1. gaseous AlH2(hmds), name: (bis(trimethylsilyl)amido)dihydridoaluminium: B2GP-PLYP-D3(BJ)//ωB97X-D3(BJ) vertical ionization potential 8.91 eV
2. gaseous SiHEt2, name: diethylhydridosilicon: r²SCAN-D4//ωB97X-D3(BJ) (remark: not checked against measurements) vertical ionization potential 7.56 eV, adiabatic ionisation energy 6.58 eV, EA_v 0.33 eV, VDE (anion) 1.37 eV
3. gaseous ZrCpCl2, name: dichloro(cyclopentadienyl)zirconium: B2GP-PLYP-D3(BJ)//ωB97X-D3(BJ) (remark: not checked against measurements) vertical ionization potential 6.91 eV, adiabatic ionisation energy 6.85 eV, EA_v 0.67 eV
4. gaseous GeMe2I2, name: diiododimethylgermane: PBE0-D3(BJ)//ωB97X-D3(BJ) (remark: not checked against measurements) vertical ionization potential 8.84 eV, adiabatic ionization energy (AIE) including structural rearrangement of the cation 8.56 eV, EA (adiabatic) 1.29 eV
5. gaseous MoCl(NCMe), name: (acetonitrile)chloromolybdenum: CCSD(T)//ωB97X-D3(BJ) (remark: not checked against measurements; a ground state's spin is unsure) vertical ionization potential 7.17 eV, adiabatic ionisation energy 6.86 eV, EA (adiabatic) 0.77 eV
6. gaseous AsEt2, name: diethylarsenic: ωB97M-V//ωB97X-D3(BJ) (remark: not checked against measurements) vertical ionization potential 7.70 eV, EA_v 0.64 eV, EA (adiabatic) 0.80 eV, VDE (anion) 0.83 eV
7. gaseous GeH2(iPr), name: dihydrido(isopropyl)germanium: ωB97M-V//ωB97X-D3(BJ) (remark: not checked against measurements) vertical ionization potential 7.86 eV, adiabatic ionisation energy 7.02 eV, EA_v 0.88 eV, EA (adiabatic) 1.53 eV, VDE (anion) 2.00 eV
8. gaseous RhF(CO)3, name: tricarbonylfluororhodium: B2GP-PLYP-D3(BJ)//ωB97X-D3(BJ) (remark: not checked against measurements) vertical ionization potential 9.48 eV, adiabatic ionisation energy 9.34 eV, EA_v 0.90 eV, EA (adiabatic) 1.45 eV, VDE (anion) 2.16 eV
9. gaseous As(vinyl)3, name: trivinylarsine: r²SCAN-D4//ωB97X-D3(BJ) (remark: not checked against measurements) vertical ionization potential 8.39 eV, adiabatic ionisation energy 7.64 eV
10. gaseous GaCl2I, name: dichloroiodogallium: ωB97M-V//ωB97X-D3(BJ) vertical ionization potential 10.22 eV
11. gaseous NiF3, name: nickel trifluoride: r²SCAN-D4//ωB97X-D3(BJ) (remark: not checked against measurements; the double hybrid and the other functionals disagree; not a one-electron transition, so may not be a spectrum's first strong band) vertical ionization potential 12.54 eV
12. gaseous GaH2, name: gallium dihydride: PBE0-D3(BJ)//ωB97X-D3(BJ) (remark: not checked against measurements) vertical ionization potential 8.02 eV, adiabatic ionisation energy 7.04 eV, EA_v 0.68 eV, EA (adiabatic) 1.12 eV, VDE (anion) 1.46 eV
13. gaseous NBr2, name: nitrogen dibromide: CCSD(T)//ωB97X-D3(BJ) (remark: not checked against measurements) vertical ionization potential 9.58 eV, adiabatic ionisation energy 9.52 eV, EA_v 1.85 eV, adiabatic electron affinity (anion is a weakly bound complex of fragments) 2.30 eV, vertical detachment energy of the anion (weakly bound fragments) 3.87 eV
14. gaseous HfI(NMe2), name: (dimethylamido)iodohafnium: PBE0-D3(BJ)//ωB97X-D3(BJ) (remark: not checked against measurements) vertical ionization potential 6.60 eV, adiabatic ionisation energy 6.33 eV, EA (adiabatic) 0.77 eV
15. gaseous Ta(NtBu)Br2, name: dibromo(tert-butylimido)tantalum: r²SCAN-D4//ωB97X-D3(BJ) (remark: not checked against measurements) vertical ionization potential 7.98 eV, adiabatic ionisation energy 7.50 eV, EA_v 1.26 eV
16. gaseous B(allyl)Me2, name: (allyl)dimethylborane: CCSD(T)//ωB97X-D3(BJ) (remark: not checked against measurements) vertical ionization potential 9.42 eV, adiabatic ionisation energy 8.78 eV
17. gaseous IrCl(PF3)2, name: chlorobis(trifluorophosphine)iridium: B2GP-PLYP-D3(BJ)//ωB97X-D3(BJ) (remark: not checked against measurements) vertical ionization potential 9.56 eV, adiabatic ionisation energy 9.19 eV, EA_v 1.68 eV, EA (adiabatic) 2.35 eV, VDE (anion) 3.07 eV
18. gaseous PtF2, name: platinum difluoride: ωB97M-V//ωB97X-D3(BJ) (remark: not checked against measurements) vertical ionization potential 11.46 eV, adiabatic ionisation energy 11.37 eV, EA_v 2.91 eV, EA (adiabatic) 3.16 eV, VDE (anion) 3.37 eV
19. gaseous Si(NMe2), name: (dimethylamido)silicon: ωB97M-V//ωB97X-D3(BJ) (remark: not checked against measurements) vertical ionization potential 6.32 eV, adiabatic ionisation energy 6.23 eV
20. gaseous Mo(NtBu)Cl, name: (tert-butylimido)chloromolybdenum: B2GP-PLYP-D3(BJ)//ωB97X-D3(BJ) (remark: not checked against measurements; spin-contaminated) vertical ionization potential 7.98 eV, adiabatic ionisation energy 7.32 eV, EA_v 1.23 eV, EA (adiabatic) 1.34 eV, VDE (anion) 1.39 eV
21. gaseous TeOF4, name: tetrafluorooxotellurium: CCSD(T)//ωB97X-D3(BJ) (remark: not checked against measurements) vertical ionization potential 12.90 eV, adiabatic ionisation energy 11.98 eV, EA_v 1.93 eV, VDE (anion) 4.94 eV
22. gaseous InH2(tBu), name: (tert-butyl)dihydridoindium: PBE0-D3(BJ)//ωB97X-D3(BJ) (remark: not checked against measurements) vertical ionization potential 8.36 eV, adiabatic ionisation energy 7.38 eV, EA_v 0.25 eV, EA (adiabatic) 0.61 eV, VDE (anion) 1.25 eV
23. gaseous Cu(OMe)2, name: dimethoxocopper: ωB97M-V//ωB97X-D3(BJ) (remark: not checked against measurements; spin-contaminated) vertical ionization potential 8.97 eV
24. gaseous MoO2Cl2(NHMe2), name: dichloro(dimethylamine)dioxomolybdenum: PBE0-D3(BJ)//ωB97X-D3(BJ) (remark: not checked against measurements) vertical ionization potential 10.39 eV, first adiabatic ionization energy (cation fragmented but still loosely held together) 8.35 eV, EA_v 1.60 eV, EA (adiabatic) 2.15 eV, VDE (anion) 2.52 eV
25. gaseous YCl3(C2H4), name: trichloro(ethylene)yttrium: PBE0-D3(BJ)//ωB97X-D3(BJ) (remark: not checked against measurements) vertical ionization potential 10.55 eV, EA_v 1.03 eV, EA (adiabatic) 1.94 eV, VDE (anion) 2.82 eV
26. gaseous LaF2, name: lanthanum difluoride: ωB97M-V//ωB97X-D3(BJ) vertical ionization potential 5.71 eV, adiabatic ionisation energy 5.55 eV
27. gaseous Te(NHMe)2, name: bis(methylamido)tellurium: B2GP-PLYP-D3(BJ)//ωB97X-D3(BJ) (remark: not checked against measurements) vertical ionization potential 8.02 eV, adiabatic ionisation energy 7.33 eV, EA (adiabatic) 0.22 eV, VDE (anion) 1.39 eV
28. gaseous TiBr4, name: titanium tetrabromide: B2GP-PLYP-D3(BJ)//ωB97X-D3(BJ) vertical ionization potential 10.49 eV
29. gaseous Se(SMe)2, name: bis(methanethiolato)selenium: r²SCAN-D4//ωB97X-D3(BJ) (remark: not checked against measurements) vertical ionization potential 8.25 eV, adiabatic ionisation energy 7.79 eV, EA (adiabatic) 0.97 eV, VDE (anion) 2.01 eV
30. gaseous RhCp(py), name: (cyclopentadienyl)(pyridine)rhodium: r²SCAN-D4//ωB97X-D3(BJ) (remark: not checked against measurements) vertical ionization potential 7.08 eV, adiabatic ionization energy (AIE) including structural rearrangement of the cation 6.34 eV, adiabatic electron affinity (anion optimises to a rearranged structure) 0.60 eV
31. gaseous TiCl4(NCMe), name: (acetonitrile)tetrachlorotitanium: ωB97M-V//ωB97X-D3(BJ) (remark: not checked against measurements) vertical ionization potential 10.57 eV, adiabatic ionisation energy 9.51 eV, EA_v 2.12 eV, adiabatic electron affinity (anion is a weakly bound complex of fragments) 3.17 eV, vertical detachment energy of the anion (weakly bound fragments) 3.96 eV
32. gaseous SeH(NEtMe), name: (ethylmethylamido)hydridoselenium: PBE0-D3(BJ)//ωB97X-D3(BJ) (remark: not checked against measurements) vertical ionization potential 8.69 eV, adiabatic electron affinity (anion is a weakly bound complex of fragments) 0.58 eV, vertical detachment energy of the anion (weakly bound fragments) 2.52 eV